Simulation summary

compound & case & theory & remark & result \\
\hline
gas-phase reaction Fe(iPr-amd)2 + NH3 → Fe(NH2)(iPr-amd) + HiPr-amd & iPr-amd: N,N'-diisopropylacetamidinato & transition-state theory on r²SCAN-D4//PBE0-D3(BJ) & not checked against measurements; the saddle lies below the separated products; the reactants first form a complex; the barrier from the reactants' complex may be much higher & log10 of the effective first-order rate constant in s⁻¹ for 100 Pa of coreactant at 200 °C 1.6 \\
gas-phase reaction Y(Me-amd)3 + H2O → Y(OH)(Me-amd)2 + HMe-amd & Me-amd: N,N'-dimethylacetamidinato & transition-state theory on PBE0-D3(BJ) & not checked against measurements; the saddle lies below the separated products; the reactants first form a complex; the barrier from the reactants' complex may be much higher & log10 of the effective first-order rate constant in s⁻¹ for 100 Pa of coreactant at 400 °C 6.8 \\